| Formula | Symmetry | Case | Method | Remark | Result | measured |
|---|---|---|---|---|---|---|
| Ni2Ag3 intermetallic | - | film, in (100) orientation,, about 8 Å thick, with Cu for the outermost Ag | PBEsol | - | mean NN distance 2.486 Å; height difference Δz between the highest and lowest atoms 5.550 Å; nearest-neighbor distance between a substituted site and the rest of the film 2.392 Å | - |
| rhombohedral manganese selenide MnSe | R-3m | substitutional I impurity at the Se site (I_Se), 1 in 14 | PBEsol | - | energy of substitution 0.90 eV | - |
| monoclinic magnesium zinc oxide Mg2ZnO3 | C2/c | substitutional Li impurity at the Zn site (Li_Zn), 1 in 6 | PBE+U+D3 | doubtful | total spin magnetic moment of the cell 0.402 Bohr magnetons; largest atomic spin magnetic moment 0.051 Bohr magnetons | - |
| orthorhombic tin germanide SnGe7 | Amm2 | - | PBEsol | - | DOS within ~0.4 eV of EF 0.069 states/eV per atom | - |
| GeSi3C3Sn | P3m1 | - | PET-OMat-S (machine-learned potential) | - | E_f 0.37 eV atom⁻¹ | - |
| monoclinic Ca8SCl15 | Cm | middle pair | r2SCAN+D3(BJ)-ATM | doubtful: the cells may differ in a second way, such as a distortion that only some of them made, so their differences needn't come from the stated change | pair interaction energy E_int (negative values indicate attraction) -3.717 eV | - |
| ZrPtGe2 | Pmn21 | (100) surface, 8.2 Å film | PBEsol | - | surface energy 1.37 J/m^2 | - |
| TaNbP2 | Imm2 | neutral Nb vacancy, 32-atom cell | r2SCAN | - | DOS within ~0.4 eV of EF 0.408 states/eV per atom | - |
| rhombohedral potassium copper antimonide K5CuSb2 | R-3m | substitutional Pb impurity at the Cu site (Pb_Cu), under +1.2% of biaxial strain in the (0001) plane (on the ordered crystal's own axes), 25% Pb | PBEsol | - | total spin magnetic moment of the cell 1 Bohr magnetons; largest atomic spin magnetic moment 0.142 Bohr magnetons | - |
| hexagonal LiZrTa intermetallic | P63/mmc | (10-10) surface plane, 16.5 Å film | r2SCAN+D3(BJ) | - | surface energy 1.59 J/m^2 | - |
| Mg6Se2STe3 | P-62m | - | PBE | doubtful | εs 19.8 | - |
| cubic Hf4C3N | Pm-3m | neutral N-on-C antisite (N_C), 32-atom cell | PBEsol | - | DOS within ~0.4 eV of EF 0.190 states/eV per atom | - |
| Sn3SSe5 | - | neutral Se vacancy (V_Se) (site 2 of 5) in a sheet, 27-atom cell | HSEsol | doubtful | ionization potential (IP) 4.95 eV | - |
| rhombohedral GaAl4P3As2 | R3m | (11-20) surface plane, 5.9 Å film | PBEsol | - | mean NN distance 2.372 Å; slab thickness between the outermost nuclei 4.533 Å; smallest interatomic separation 2.322 Å | - |
| monoclinic ruthenium arsenide RuAs4 | P21/c | (010) surface plane, 5.1 Å film | HSE06 | - | theoretical band gap 0.00 eV | - |
| Ga3AlAs4 | Cm | (010) surface, 6.1 Å film | PBE | - | surface energy 0.56 J/m^2 | - |
| Fe2Co | Fmmm | (010) surface, 4.0 Å film | MEAM (force field) | - | surface energy 2.27 J/m^2 | - |
| trigonal zinc tin arsenide ZnSnAs2 | P3m1 | - | LDA | doubtful | G_VRH 27.35 GPa; polycrystalline Young's modulus (Hill) 71.67 GPa; C11 109.7 GPa; C12 56.60 GPa; C13 27.11 GPa; C33 125.3 GPa | ZnSnAs2 (I-42d): Young's modulus 97.7 GPa |
| monoclinic SnSiO4 | P21 | substitutional N impurity at the O site (N_O) (site 7 of 8), 1 in 16 | HSE06@PBE | doubtful | theoretical largest spacing between adjacent energy levels near the Fermi level 2.870 eV | - |
| orthorhombic tantalum niobium nitride Ta5NbN6 | Pmm2 | - | rev-vdW-DF2 | - | DOS within ~0.4 eV of EF 0.075 states/eV per atom | - |
| tetragonal MoSiAs | P4/nmm | substitutional Sb impurity at the Si site (Sb_Si), 1 in 8 | PW91 | doubtful: it includes the strain energy of another functional's geometry | energy of substitution 2.25 eV | - |
| trigonal In3GaSe3S | P3m1 | substitutional As impurity at the S site (As_S), 1 in 4 | PBE+D3(BJ) | - | energy of substitution 1.78 eV | - |
| rhombohedral Hf3Si3N8 | R3 | neutral Si vacancy (V_Si), 28-atom cell | PBE0@PBE | - | theoretical HOMO-LUMO energy gap ΔEHL 2.012 eV; total spin magnetic moment of the cell 2 Bohr magnetons; largest atomic spin magnetic moment 0.211 Bohr magnetons | - |
| monoclinic cobalt nickel silicide CoNiSi2 | P21 | (001) surface plane, 4.4 Å film | PBEsol | - | surface energy 1.60 J/m^2 | - |
| triclinic In5GaAs4N2 | P1 | - | MACE-MPA-0 (machine-learned potential) | - | G_VRH 26.48 GPa; polycrystalline Young's modulus (Hill) 70.26 GPa; maximum zone-centre vibrational frequency of the computational cell 450.8 cm⁻¹; enthalpy of mixing ΔH_mix from the Cm end members In5GaAs6 and In5GaN6 76.55 meV atom⁻¹; polycrystalline Poisson's ratio ν (Hill average) 0.327; hardness (Vickers, empirical estimate) 3.998 GPa | - |
| C15 NaAu2 | - | substitutional In impurity at the Au site (In_Au), 1 in 16 | PBE | - | DOS within ~0.4 eV of EF 0.278 states/eV per atom | - |
| orthorhombic Mg2Ge2C2SeS | Fmm2 | - | PET-MAD-S 1.6 (machine-learned potential) | - | mean atomic volume 17.4 Å³ per atom | - |
| triclinic Sn2Si3C4Ge | P1 | - | PBE | - | mass density 5.115 g/cm³; mean NN distance 2.023 Å; a-axis lattice constant 4.891 Å; cell parameter along the b axis 5.871 Å; lattice constant c 5.960 Å; average distance between Si and its 3 nearest neighbours 1.951 Å | - |
| orthorhombic Nb2W3Mo2 intermetallic | Fmm2 | substitutional Ta impurity at the Mo site (Ta_Mo) (site 1 of 2), 25% Ta | LDA | - | DOS within ~0.4 eV of EF 0.596 states/eV per atom | - |
| ZrCuSiAs | P4/nmm | (100) surface, 7.3 Å film | PET-OMAD-S (machine-learned potential) | - | surface energy 1.67 J/m^2 | - |
| triclinic scandium aluminum indium nitride Sc8AlInN10 | P-1 | - | MACE-MPA-0 (machine-learned potential) | - | polycrystalline shear wave velocity 5.474 km s⁻¹; θD from elastic constants 802.5 K | - |
| TiGeSi | F222 | (110) surface, 6.3 Å film | optB88-vdW | - | electron work function 4.81 eV | - |